{"compound": "GaAlP2", "space_group": "I-42d", "system": "neutral P-on-Ga antisite, 32-atom cell, from the pure elements", "method": "PBE+D3(BJ)", "remark": "doubtful: it includes the strain energy of another functional's geometry", "defect formation enthalpy ΔH_f [eV]": 2.5}
{"compound": "Ge7Si3", "space_group": "Cm", "system": "neutral Ge vacancy (site 1 of 4), 30-atom cell, Ge-rich", "method": "DFT-PBEsol", "remark": "doubtful", "defect formation enthalpy ΔH_f [eV]": 2.5}
{"compound": "Mo1 N3 W2", "space_group": "Amm2", "system": "neutral vacant W site (VW) (site 2 of 2), relative to the pure elements, supercell of 30 atoms", "method": "DFT (LDA)", "remark": "doubtful: it includes the strain energy of another functional's geometry", "defect formation enthalpy ΔH_f [eV]": -1.3}
{"compound": "Ca1 Pb1 Sn2", "space_group": "P2/m", "system": "neutral vacant Sn site (VSn) (site 3 of 4), relative to the pure elements, supercell of 24 atoms", "method": "MACE-MPA-0 (machine-learned potential)", "defect formation enthalpy ΔH_f [eV]": 0.6}
{"compound": "ordered Mg₀.₅Zn₀.₅O", "space_group": "C2/m", "system": "neutral vacant O site (VO) (next to 3 Mg and 1 Zn), relative to the pure elements, supercell of 32 atoms", "method": "MACE-MPA-0 (machine-learned potential)", "defect formation enthalpy ΔH_f [eV]": 5.7}
{"compound": "ordered Sn₀.₅Ge₀.₅O", "space_group": "P4/nmm", "system": "neutral Ge-on-Sn antisite (GeSn), referenced to the elemental phases, 32 atoms per supercell, biaxial ε_∥ = -0.75% in (001)", "method": "r2SCAN+rVV10", "remark": "doubtful: it includes the strain energy of another functional's geometry", "defect formation enthalpy ΔH_f [eV]": 0.7}
{"compound": "La1 Pt2 Si2", "space_group": "I4/mmm", "system": "neutral Si interstitial (Siᵢ), relative to the pure elements, supercell of 25 atoms", "method": "BLYP", "remark": "doubtful: it includes the strain energy of another functional's geometry", "defect formation enthalpy ΔH_f [eV]": 5.1}
{"compound": "3C-carborundum", "system": "neutral vacant Si site (VSi), C-rich environment, 54 atoms per supercell", "method": "PBE+D3(BJ)", "remark": "doubtful: it includes the strain energy of another functional's geometry", "defect formation enthalpy ΔH_f [eV]": 7.0}
{"compound": "As1 Sb3", "space_group": "R3̄m", "system": "neutral vacant As site (VAs), 32-atom supercell at +1.5% equibiaxial strain parallel to (0001), As-rich growth conditions", "method": "PET-MAD-S 1.6 (machine-learned potential)", "defect formation enthalpy ΔH_f [eV]": 1.4}
{"compound": "ordered Mg₀.₂Zn₀.₈O", "space_group": "R3m", "system": "neutral vacant O site (VO) (site 1 of 5), relative to the pure elements, supercell of 30 atoms", "method": "MACE-MPA-0+D3(BJ) (machine-learned potential)", "defect formation enthalpy ΔH_f [eV]": 4.3}
{"compound": "Al8 Co4 Hf1", "space_group": "C2/m", "system": "neutral vacant Co site (VCo), relative to the pure elements, supercell of 26 atoms", "method": "WC", "remark": "doubtful: it includes the strain energy of another functional's geometry", "defect formation enthalpy ΔH_f [eV]": 1.8}
{"compound": "ordered InP₀.₅As₀.₅", "space_group": "R3m", "system": "neutral In-on-P antisite (InP), 28-atom supercell under +3% (0001) biaxial strain ({111} of the parent cubic lattice), pure-element chemical potentials", "method": "DFT-PBE", "defect formation enthalpy ΔH_f [eV]": 1.8}
{"compound": "Mg1 O4 Sn3", "space_group": "I4mm", "system": "neutral vacant O site (VO), relative to the pure elements, supercell of 32 atoms", "method": "rev-vdW-DF2", "defect formation enthalpy ΔH_f [eV]": 4.5}
{"compound": "ZrTe2", "space_group": "P-3m1", "system": "neutral O interstitial, 27-atom cell, Te-rich", "method": "PBE+D3(BJ)", "defect formation enthalpy ΔH_f [eV]": -2.0}
{"compound": "Be4 Cd1 Cu1", "space_group": "F4̄3m", "system": "neutral vacant Cu site (VCu), relative to the pure elements, supercell of 24 atoms", "method": "DFT-PBE", "defect formation enthalpy ΔH_f [eV]": 0.9}
{"compound": "SnSe2", "system": "neutral Sn vacancy in a sheet, 36-atom cell, Sn-rich", "method": "SevenNet-l3i5 (machine-learned potential)", "defect formation enthalpy ΔH_f [eV]": 3.8}
{"compound": "BP (boron monophosphide)", "system": "neutral vacant P site (VP) in a sheet, P-rich environment, 32 atoms per supercell", "method": "MACE-MPA-0+D3(BJ) (machine-learned potential)", "defect formation enthalpy ΔH_f [eV]": 5.4}
{"compound": "Al1 Mg2 Nb1 O6", "space_group": "R3", "system": "neutral vacant Al site (VAl), relative to the pure elements, supercell of 40 atoms", "method": "DFT-PBEsol", "remark": "doubtful: it includes the strain energy of another functional's geometry", "defect formation enthalpy ΔH_f [eV]": 11.9}
{"compound": "ordered W₀.₇₅Mo₀.₂₅S₂", "space_group": "Pmm2", "system": "neutral vacant S site (VS) (site 3 of 4), relative to the pure elements, supercell of 24 atoms", "method": "DFT (LDA)", "remark": "doubtful: it includes the strain energy of another functional's geometry", "defect formation enthalpy ΔH_f [eV]": 3.7}
{"compound": "As1 Ga1 In2 P2", "space_group": "P3m1", "system": "neutral vacant P site (VP) (next to 1 Ga and 3 In), relative to the pure elements, supercell of 24 atoms", "method": "DFT (LDA)", "remark": "doubtful", "defect formation enthalpy ΔH_f [eV]": 2.5}
{"compound": "Al1 Ga2 O6 Sc1", "space_group": "Cm", "system": "neutral vacant O site (VO) (next to 1 Ga), relative to the pure elements, supercell of 30 atoms", "method": "DFT (LDA)", "remark": "doubtful: it includes the strain energy of another functional's geometry", "defect formation enthalpy ΔH_f [eV]": 5.2}
{"compound": "Cu1 P3 Si2", "space_group": "P3m1", "system": "neutral vacant P site (VP) (next to 1 Cu and 3 Si), relative to the pure elements, supercell of 24 atoms", "method": "PET-MAD-S 1.6 (machine-learned potential)", "defect formation enthalpy ΔH_f [eV]": 1.2}
{"compound": "L12 Ni₃Fe", "system": "neutral H at an interstitial site (Hᵢ), Fe-rich environment, 32 atoms per supercell", "method": "DFT (LDA)", "defect formation enthalpy ΔH_f [eV]": -0.2}
{"compound": "HfZrN2O", "space_group": "Cm", "system": "neutral N vacancy (site 4 of 6), 30-atom cell, from the pure elements", "method": "DFT-PBEsol", "defect formation enthalpy ΔH_f [eV]": 3.7}
{"compound": "Co1 Fe2", "space_group": "R32", "system": "neutral Fe-on-Co antisite (FeCo), Fe-rich environment, 24 atoms per supercell", "method": "DFT-PBEsol", "defect formation enthalpy ΔH_f [eV]": -0.1}
{"compound": "Ga2Al3P3As2", "space_group": "Cm", "system": "neutral P-on-Ga antisite (next to 3 As and 1 P), 30-atom cell, from the pure elements", "method": "DFT-PBE", "defect formation enthalpy ΔH_f [eV]": 2.5}
{"compound": "Al1 Cu1 Ti2", "space_group": "P4/mmm", "system": "neutral N at an interstitial site (Nᵢ), relative to the pure elements, supercell of 32 atoms", "method": "DFT (LDA)", "remark": "doubtful: it includes the strain energy of another functional's geometry", "defect formation enthalpy ΔH_f [eV]": -3.6}
{"compound": "β-trisilicon tetranitride", "space_group": "P6₃/m", "system": "neutral vacant Si site (VSi), N-rich environment, 28 atoms per supercell", "method": "DFT-PBE", "defect formation enthalpy ΔH_f [eV]": 8.7}
{"compound": "theta-Al₂Cu", "system": "neutral vacant Al site (VAl), Cu-rich environment, 24 atoms per supercell", "method": "PBE+D3(BJ)", "remark": "doubtful: it includes the strain energy of another functional's geometry", "defect formation enthalpy ΔH_f [eV]": 1.4}
{"compound": "bilayer iridate Sr₃Ir₂O₇", "space_group": "Ccce", "system": "neutral vacant Ir site (VIr), relative to the pure elements, supercell of 48 atoms", "method": "DFT-PBEsol", "defect formation enthalpy ΔH_f [eV]": 1.1}
{"compound": "corundum-type In2O3", "space_group": "R-3c", "system": "neutral O vacancy, 30-atom cell, O-rich", "method": "PBE+D3", "remark": "doubtful: it includes the strain energy of another functional's geometry", "defect formation enthalpy ΔH_f [eV]": 3.6}
{"compound": "ScGaAl2N4", "space_group": "Pm", "system": "neutral N interstitial, 32-atom cell, from the pure elements", "method": "MACE-MPA-0 (machine-learned potential)", "defect formation enthalpy ΔH_f [eV]": 2.2}